Calculated properties

Crystal; Space group; Case; Theory; Result
GaP; -; (110)-cut slab, thickness ≈ 10 Å; DFT (PBEsol); electron affinity χ 4.47 eV
Hf₂S₃Se₃Ti; Cm; free-standing 2D crystal, 1L; HSE06 hybrid DFT; computed electronic band gap 1.03 eV